DFT results

We ran GGA-PBEsol on Ag2F5 (silver fluoride) in C2/c and found that its DOS near E_F (about ±0.4 eV) is 0.420 states/eV per atom.

When Mn2Au9Ag in P4/mmm is calculated with GGA-PBEsol (remark: not the ground state), the DOS near E_F (about ±0.4 eV) is 0.485 states/eV per atom, the spin polarization near E_F is -41.46 % and the largest on-site spin moment is 4.196 μB.

We ran r2SCAN-L on an arsenic atom occupying a gallium lattice site (As(Ga)) in MAX-phase Mo2GaC (1-in-8 replacement) and found that its DOS near E_F (about ±0.4 eV) is 0.564 states/eV per atom.

When G-phase Ti6Co7Al16 is calculated with AM05, the DOS near E_F (about ±0.4 eV) is 0.741 states/eV per atom.